Simulation summary

RuTaLiGe (F$\bar{4}$3m), constrained to the LiTaRuSi lattice / PBEsol+DMFT / largest paramagnetic-state d-shell local moment at long times: 0.048 μB / max. instantaneous d moment: 1.454 μB
Ti$_{3}$SO$_{5}$ (P31m) / PBEsol+DMFT / largest paramagnetic-state d-shell local moment at long times: 0.016 μB / max. instantaneous d moment: 1.216 μB
Co$_{4}$NbSc (F$\bar{4}$3m), under biaxial strain of +2% in the (110) plane, other dimensions fixed / PBEsol+DMFT / largest paramagnetic-state d-shell local moment at long times: 0.284 μB / max. instantaneous d moment: 1.782 μB / quasiparticle mass enhancement: 1.477
Co$_{6}$AlP$_{4}$ (P$\bar{6}$m2) / PBEsol+DMFT / largest paramagnetic-state d-shell local moment at long times: 0.139 μB / max. instantaneous d moment: 1.361 μB / quasiparticle mass enhancement: 1.323
Sr$_{2}$CuO$_{3}$ (distrontium cuprate) (Immm), +2% axial strain along [001] at fixed cross-section / PBEsol+DMFT (remark: doubtful: the run may have ended in a false, metastable or unconverged electronic or spin state) / largest paramagnetic-state d-shell local moment at long times: 0.161 μB / quasiparticle mass enhancement: 1.695
Cu$_{2}$Ni$_{3}$Co (P3m1) / PBEsol+DMFT / largest paramagnetic-state d-shell local moment at long times: 1.027 μB / max. instantaneous d moment: 1.683 μB / quasiparticle mass enhancement: 2.316
LuNi$_{2}$B$_{2}$C (lutetium nickel borocarbide) (I4/mmm), ε_[001] = +1%, uniaxial / PBEsol+DMFT / largest paramagnetic-state d-shell local moment at long times: 0.060 μB / max. instantaneous d moment: 1.052 μB / quasiparticle mass enhancement: 1.171
AlB2-type vanadium diboride / PBEsol+DMFT / largest paramagnetic-state d-shell local moment at long times: 0.118 μB / max. instantaneous d moment: 1.761 μB / quasiparticle mass enhancement: 1.189
BiPdSc (F$\bar{4}$3m), constrained to the LaPdBi lattice / PBEsol+DMFT / largest paramagnetic-state d-shell local moment at long times: 0.000 μB / max. instantaneous d moment: 0.682 μB / quasiparticle mass enhancement: 1.001
Al$_{3}$NiMg$_{2}$ (P6$_{3}$/mmc) / PBEsol+DMFT / largest paramagnetic-state d-shell local moment at long times: 0.029 μB / max. instantaneous d moment: 0.941 μB / quasiparticle mass enhancement: 1.043
Ti$_{4}$N (Pm$\bar{3}$m) / PBEsol+DMFT / largest paramagnetic-state d-shell local moment at long times: 0.369 μB / max. instantaneous d moment: 1.717 μB / quasiparticle mass enhancement: 1.278
Ta2NbRu (Fm-3m) / PBEsol+DMFT / largest paramagnetic-state d-shell local moment at long times: 0.110 μB / max. instantaneous d moment: 1.706 μB / quasiparticle mass enhancement: 1.085
RuNbO$_{4}$ (Cmmm) / PBEsol+DMFT / largest paramagnetic-state d-shell local moment at long times: 0.862 μB / max. instantaneous d moment: 1.395 μB
CoPdFe$_{2}$Mn$_{2}$ (P2/m) / PBEsol+DMFT / largest paramagnetic-state d-shell local moment at long times: 3.472 μB / max. instantaneous d moment: 3.652 μB
anti-CdI2-type dititanium oxide, +2% axial strain along [1$\bar{1}$00] at fixed cross-section / PBEsol+DMFT / largest paramagnetic-state d-shell local moment at long times: 0.084 μB / max. instantaneous d moment: 1.578 μB / quasiparticle mass enhancement: 1.228
CrTiNa$_{2}$S$_{4}$ (P2/m), constrained to the Na$_{2}$TiCrSe$_{4}$ lattice / PBEsol+DMFT / largest paramagnetic-state d-shell local moment at long times: 3.434 μB / max. instantaneous d moment: 3.614 μB